DFT results

Formula  Case  Method  Remark  Calculated mean energy of the majority-spin Mn d level in the gap relative to the VBM [eV]  Calculated bottom of the majority-spin Mn d level in the gap, above the valence band edge [eV]  Calculated upper edge of the majority-spin Mn d in-gap level relative to the VBM [eV]  Filling of the majority-spin Mn d level in the gap [%]  Percentage of the majority-spin Mn d level in the gap residing on Mn [%]
R3m-phase InGaZnO₄ doped on the Ga site at Mn/(Mn + Ga) = 11.1 at.% (1.4×10²¹ Mn atoms/cm³)  periodically doped crystal, Ga and Zn segregated by layer, neutral dopants, cell held at the pristine r2SCAN size and shape, no spin-orbit interaction  r2SCAN  not checked against measurements; the valence band edge is ill-defined  0.17  0.11  0.22  100  51